Calculated properties

With binary-encounter-Bethe (BEB) theory on Hartree-Fock orbitals with an ωB97M-V threshold, we obtain for gaseous (SiMe2OMe)2O (name: 1,3-dimethoxytetramethyldisiloxane) (remark: not checked against measurements) a total electron-impact ionization cross section at 10 eV of 0.0123 Å², a total electron-impact ionization cross section at 12 eV of 0.295 Å², a total electron-impact ionization cross section at 15 eV of 1.78 Å², a total electron-impact ionization cross section at 20 eV of 7.28 Å², a total electron-impact ionization cross section at 30 eV of 16.1 Å² and a total electron-impact ionization cross section at 50 eV of 23.9 Å².
With binary-encounter-Bethe (BEB) theory on Hartree-Fock orbitals with an ωB97M-V threshold, we obtain for gaseous Zn(CH2SiMe3)Cl (name: chloro(trimethylsilylmethyl)zinc) (remark: not checked against measurements) a total electron-impact ionization cross section at 10 eV of 0.0144 Å², a total electron-impact ionization cross section at 12 eV of 0.365 Å², a total electron-impact ionization cross section at 15 eV of 2.31 Å², a total electron-impact ionization cross section at 20 eV of 7.02 Å², a total electron-impact ionization cross section at 30 eV of 13.6 Å² and a total electron-impact ionization cross section at 50 eV of 18.9 Å².